* transition state of the first step in aqueous-phase Si-N cleavage of the SiCN model compound SiF₃-NHCH₃ by H2O, 3 further explicit waters, in pure water, associative path; at this point: Si-O forms: ωB97M-V/SMD//B3LYP-D4 WBI(Si–N_leaving) 0.88, q_IAO(central Si) 2.06 e, net atomic charge of the leaving N from IAO population analysis -0.90 e, Si-O WBO (bond being formed) 0.03
* initially bare cubic TaN(100), then modified (added Cl: 5.2 per nm²), recoil ejection of Cl from the surface, outward normal impulse on an outermost chlorine atom bound to 1 surface tantalum atom, 0.77 nm² simulation cell at 0 K: r2SCAN molecular dynamics (remark: not checked against measurements; the fragment may still share charge with the slab where its flight was stopped; r2SCAN probably overstates the slab's magnetism; from the kinematics of one elastic head-on hit from behind, so not a sputtering threshold) minimum He ion energy needed to transfer the threshold recoil energy 11.9 eV, minimum Ne ion energy needed to transfer the threshold recoil energy 4.68 eV, minimum Ar ion energy needed to transfer the threshold recoil energy 4.34 eV, minimum Kr ion energy needed to transfer the threshold recoil energy 5.18 eV, minimum Xe ion energy needed to transfer the threshold recoil energy 6.47 eV, knock-on threshold (incident electron energy) 65.7 keV
* (0001) surface of ruthenium with every fcc hollow occupied by one hydrogen atom, surface Ru atom (bonded to 3 H and 9 Ru, and to Ga of the adsorbate; 0.1 Å above the adsorbate-free surface's top heavy atom) beside intact adsorbed GaCl3, coverage 0.99 × 10¹⁴ cm⁻²: r2SCAN on r2SCAN+rVV10 geometries Q_Bader of Ru (ground state) 0.05 e, Bader charge on core-ionised Ru, counting the hole's positive charge -0.26 e
* magnesium monoxide (Fm3̄m), point defect Hf_Mg, charge 0, spin 1, about C2h symmetry, nucleus: Hf with 6 O at 2.19 to 2.22 Å, part of the defect and with the most spin: r2SCAN on HSE06 geometries (remark: hardly checked against measurements for such a metal; the orbital term is left out, and may be large; the isotropic part lacks core polarization) A_iso(¹⁷⁷Hf) 25.7 MHz, ¹⁷⁷Hf anisotropic hyperfine parameter b (A∥ = a + 2b) 2.77 MHz
* amorphous indium gallium zinc oxide with an atomic ratio of In:Ga:Zn = 1:1:4, O atom (bonded to 1 In, 1 Ga and 1 Zn; to 1 In, 2 Ga and 1 Zn without the defect; 2.79 Å from the defect) at interstitial H (charge -1; as a hydroxyl; nearest metals Ga at 2.4 Å, Ga at 2.6 Å, Ga at 2.6 Å, Zn at 2.7 Å and Zn at 2.8 Å): HSE06 on r2SCAN geometries (remark: such values missed their lab check; a learned potential made the glass; it may ionize in a larger cell; metals trap two of the electrons, and in HSE06 such forms are almost never as stable as charge +1; includes a lasting rearrangement of the glass; the sign means little, as η is near 1) ¹⁷O C_Q 4.15 MHz
* Cr at the Mo/β-Si₃N₄ coincidence phase boundary, (110) plane of Mo against (0001) plane of β-Si₃N₄, A = 1.05 nm² per solute, coincidence lattice of 15:2 surface meshes, azimuthal rotation 19.5°, Si₃N₄ strained by 3.6% and 1.5%: r2SCAN (remark: this method missed its lab check; an idealized interface, with no sites tried inside the Si3N4; the fracture surfaces are metastable; the parted face has a broken bond, near which the guest sits; includes a transfer of charge that parted faces wouldn't have) ΔW_sep per solute atom (Rice-Wang), solute on the Si₃N₄ fracture surface, negative for embrittlement -1.87 eV, solute-induced change in the work of separation per unit area, with the solute left on the Si₃N₄ fracture surface -0.28 J m-2
* sphalerite (zinc monosulfide), point defect C_S: r2SCAN (remark: the spin is unsure) number of unpaired electrons (q = +4) 0.0, number of unpaired electrons (q = +3) 1, number of unpaired electrons (q = +2) 2, number of unpaired electrons (q = 0) 2, number of unpaired electrons (q = -1) 1, number of unpaired electrons (q = -2) 0.0
* the gas-phase abstraction Al(CH3)2Cl + CF3 → Al(CH2)(CH3)Cl + CHF3: CCSD(T)//ωB97X-D3(BJ) ΔrH(298 K) -35.9 kJ mol⁻¹
* a single Ti adatom at a close-packed step of Pt(100): transition-state theory on PBEsol with r2SCAN+rVV10's prefactor (remark: the same calculation in r2SCAN+rVV10 missed its lab check on barriers; the adatom is metastable, as it's lower once it enters or rearranges the surface; the prefactor is assumed, and may be tenfold off) push-out rate per path for descending the step at 25 °C 54000 s⁻¹, push-out rate per path for descending the step at 100 °C 2.1e+06 s⁻¹, push-out rate per path for descending the step at 250 °C 1.3e+08 s⁻¹, push-out rate per path for descending the step at 400 °C 1.3e+09 s⁻¹
* amorphous Ti₃₅Al₁₅N₅₀ with one added K atom, largest-void insertion with ionic relaxation, mean of the per-site values: RPBE on r2SCAN geometries (remark: the same calculation in r2SCAN missed its lab check; a learned potential made the glass; single hops understate the barrier to diffusion) min Em (single hop) 1.87 eV, saddle-point solution energy of the lowest-barrier hop vs. bulk K 4.37 eV
* the reaction Ti(CH3)Cl3* → Ti(CH2)Cl3* + H* on Si-terminated C54-TiSi2(111) precovered with 8.8 CH3 per nm², 1.36 nm² cell: harmonic transition-state theory on RPBE//rev-vdW-DF2 (remark: the surface itself rearranges; an adsorbed state may be short-lived; it may split as it lands; the layer rearranges into a higher form than its reference, and a lower one may exist; may include a further rebuilding of the surface; may be too fast, as any rise to the separated fragments isn't counted; the reactant is unbound in this method, so this means little) log₁₀ of the forward rate constant kf (s⁻¹) at 200 °C -29.3, log₁₀ of the forward rate constant kf (s⁻¹) at 300 °C -22.4, log₁₀ of the forward rate constant kf (s⁻¹) at 400 °C -17.5
* the reaction HCO* → CH* + O* on Al/Ru-terminated RuAl(110): optB88-vdW//rev-vdW-DF2 (remark: not checked against measurements) ΔrE for separately adsorbed species -0.87 eV
* ZnInGaO4 (R3m), vacancy on O's site, ordered model, (3 Ga + 1 Zn)-coordinated O site, neutral, 1e20 defects/cm³, 300 K, relaxation-time approximation: r2SCAN + T-matrix and Boltzmann transport (remark: this method missed its lab check; the real, disordered material conducts heat much less well; a lower structure may have been missed; this charge state may not be the stable one) phonon mean free path ℓ at which the normalised accumulated κ is 50% 210 nm
* interstitial-type O defect near the boundary of non-crystalline ZrO₂ on non-crystalline Al₂O₃, on the amorphous ZrO₂ side of interface 1 at 5.3 Å, 1 O + 2 Zr neighbours in the +2 state and 3 Zr in the -2 state: HSE06 (remark: one site in one model; this method missed its lab check) Fermi contact coupling of 17O at the atom carrying the most spin, charge state +1 -45.8 MHz
* step N₂H₄* + F* → NH₂NH* + HF* on Mo(321) with a preadsorbed F coverage of 10.8 nm⁻², 1.11 nm² of surface per periodic cell: harmonic transition-state theory on rev-vdW-DF2 (remark: this method missed its lab check on clean surfaces' barriers) log10 of the backward rate constant in site⁻¹ s⁻¹ at 300 °C and unit coverages 7.5
* interstitial H in amorphous In-Sn-Zn-O with an In:Sn:Zn atomic ratio of 1:1:1, model 3 (150 atoms/cell): r2SCAN (remark: a learned potential made the glass; not checked against measurements) average energy across every O site relative to the most stable form found, +1 charge state 0.66 eV, standard deviation of the energy over all O sites, charge +1 0.37 eV
* beryllium telluride (F4̄3m), tensile loading in the [100] direction, uniaxial stress state: r2SCAN (remark: past the first instability in r2SCAN) lateral strain ε_lat parallel to [010] at 45% axial extension -3.1 %, lateral strain ε_lat parallel to [010] at 47.5% axial extension -3.2 %, lateral strain ε_lat parallel to [010] at 50% axial extension -3.2 %, lateral strain ε_lat parallel to [010] at 52.5% axial extension -3.7 %
* Cl_Si at the Σ3 (112)[11̄0] STGB in fluorite-type CoSi₂, with 0.96 solute atoms per square nanometre: PBEsol (remark: not checked against measurements) E_seg at the most stable site vs. the same site type in bulk CoSi₂ (negative if bound) -0.95 eV
* bulk ZnTe (F-43m) in which Cl substitutes for 6.25% of the Te (N_Cl = 1.1×10²¹ cm⁻³), neutral dopants in a periodic supercell, lattice constants fixed at the undoped r2SCAN+rVV10 values, without SOC: HSE06 on r2SCAN geometries (remark: not checked against measurements) ΔEV on doping (host-core aligned) -0.141 eV, Bloch character retained by the valence band edge 91 %, VBM weight on Cl 0.9 %, host-core-aligned shift of the conduction band minimum (CBM) with doping -0.442 eV, band-unfolding weight of the CBM state 82 %, proportion of the CBM wavefunction residing on Cl 4.3 %
* α-cristobalite SiO₂(101) slab with single (Q3) silanols at a coverage of 4.9 nm⁻², W atom (in a molecule with no bond to the surface; bonded to 4 N) of intact adsorbed W(NtBu)2(NMe2)2, coverage 0.61 × 10¹⁴ cm⁻²: HSE06 ΔSCF on r2SCAN+rVV10 geometries (remark: not checked against measurements; less sure for a transition metal in a compound) core-level W 4f7/2 binding-energy shift (relative to W bonded to 4 N in gaseous W(NtBu)2(NMe2)2) 0.62 eV
* hydroxylated m-HfO₂(1̄11) (2.3 terminal + 2.3 bridging OH nm⁻²) after 3.1 nm⁻² OH → Cl exchanges, one impact of a neutral 50 eV Ar atom, incidence along the normal, b = 1.87 Å to O at the top and b = 0.10 Å to Hf at depth 1.0 Å below the top, aimed 0.1 Å from the highest Hf atom, slab at 0 K: r2SCAN molecular dynamics (remark: the pseudopotentials make the closest collision's repulsion too high; the total energy wasn't well conserved; one trajectory, not a mean) final KE of the retained atoms (t = 421 fs) 8.57 eV, final ΔE_pot (t = 421 fs) 12.21 eV, energy dissipated by the damping representing the surrounding solid by the end of the 421 fs run 9.09 eV
* O/Cu(111) at a coverage of 1.5 atoms/nm², recoil ejection of O from the surface, PKA: outermost O with 3 O–Cu bonds to the surface, E_PKA = 5.02 eV, direction: outward normal, cell: 0.66 nm², temperature: 0 K, one trajectory: r2SCAN molecular dynamics (remark: may be off, as the trajectory didn't conserve energy well) O height change z(7.23 fs) − z(0) 0.53 Å, O height change z(16.52 fs) − z(0) 1.06 Å, O height change z(30.03 fs) − z(0) 1.58 Å, O height change z(47.73 fs) − z(0) 2.06 Å, O height change z(71.73 fs) − z(0) 2.50 Å
* the reaction NbF5* → NbF4* + F* on Si-terminated NbSi2(10-12) precovered with 13.7 F per nm², 1.53 nm² cell: RPBE//rev-vdW-DF2 (remark: the surface itself rearranges; an adsorbed state may be short-lived; it may split as it lands; the layer rearranges into a higher form than its reference, and a lower one may exist; may include a further rebuilding of the surface; no saddle, and the path may rise further; the reactant is unbound in this method, so this means little) proposed-path barrier height above the adsorbed initial state 4.40 eV
* β-trisilicon tetranitride, point defect As_Si, q = -3, off-site relaxation to a geometry resembling As_i + neighboring vacancy: PBEsol shortest As–N distance among the neighbors of As and of its initial site 1.95 Å, stretching constant k(As–N) for the nearest N among atoms neighboring As or its starting site 11.6 eV/Å², As–N distance for the 2nd nearest N atom among the neighbors of As and of its initial site 1.97 Å, spring constant for stretching between arsenic and the 2nd closest nitrogen atom adjacent to it or to its initial position 7.4 eV/Å², shortest As–Si distance among the neighbors of As and of its initial site 2.46 Å, stretching constant k(As–Si) for the nearest Si among atoms neighboring As or its starting site 3.2 eV/Å²